Simulation summary

Within rev-vdW-DF2, PbNi10SiAs2 in I4/mmm (remark: doubtful: it includes the strain energy of another functional's geometry) is found to have an E_mix (ref. Ni5PbAs and Ni5SiAs, both P4/mmm) of 20.77 meV atom⁻¹.